{"compound": "(101) surface of α-cristobalite SiO2 with 4.9 Q³ silanols/nm²", "system": "band of the Si-O stretch of O bonded to Mg and Si (the higher in wavenumber of 2 such; one mode per cell) at the reacting site before the step Mg-O-H* + Hf(NMe2)4 → Mg-O-Hf(NMe2)3* + HNMe2 (earlier: MgCp2 binds at O-H and loses Cp as CpH, then H2O replaces the grafted group's Cp with OH, releasing CpH), 1.6 nm² per periodic cell", "method": "DFT-PBEsol", "remark": "not checked against measurements; other bonds also changed, which the equation doesn't show; rough, from few k-points", "infrared intensity (per cell, summed over both in-plane directions) [km/mol]": 120}
{"compound": "amorphous InGaZnO4 with a surface OH density of 6.9 nm⁻²", "system": "band of the Si-H stretch of SiH3 bonded to O (the highest in wavenumber of 3 such; one mode per cell) at the reacting site after the step O-H* + SiH3(NiPr2) → O-SiH3* + HNiPr2, 1.2 nm² per periodic cell", "method": "DFT-PBEsol", "remark": "not checked against measurements; one small patch, and a learned potential made the glass; the product may have lower forms; rough, from few k-points", "infrared intensity (per cell, summed over both in-plane directions) [km/mol]": 38}
{"compound": "bare Si(100), with buckled dimers (p(2×2))", "system": "band of the antisymmetric C-H stretch of CH3 bonded to N (the higher in wavenumber of 2 such; 9 modes per cell) at the reacting site after the step HfCp(NMe2)3 → Hf(C5H5)(NMe2)2* + NMe2*, 1.2 nm² cell", "method": "DFT-PBEsol", "remark": "not checked against measurements; the product may have lower forms; rough, from few k-points", "infrared intensity (per cell, summed over both in-plane directions) [km/mol]": 150}
{"compound": "β-Si3N4(0001) with 6.0 NH2 and 6.0 NH per nm²", "system": "band of the rock of CH3 bonded to N (mixed with the antisymmetric N-C stretch of CH3 bonded to N; the 4th highest in wavenumber of 4 such; one mode per cell) at the reacting site after the step N-H* + SiMe2(NMe2)2 → N-SiMe2(NMe2)* + HNMe2, 1.5 nm² cell", "method": "rev-vdW-DF2", "remark": "not checked against measurements; the product may have lower forms", "infrared intensity (per cell, field normal to the surface) [km/mol]": 0.2}